Simulation summary

Na4SiGeS5O (Cm) / DFT-PBE / average nearest-neighbor distance for oxygen atoms: 1.697 angstrom / average nearest-neighbor distance for sulfur atoms: 2.152 angstrom
monoclinic Na₄SiGeSO₅ (Cm) / DFT-PBE / average nearest-neighbor distance for oxygen atoms: 1.682 angstrom / average nearest-neighbor distance for sulfur atoms: 2.212 angstrom
monoclinic Sc₂B₂S₅O (C2) / DFT-PBE / average nearest-neighbor distance for oxygen atoms: 1.373 angstrom / average nearest-neighbor distance for sulfur atoms: 1.827 angstrom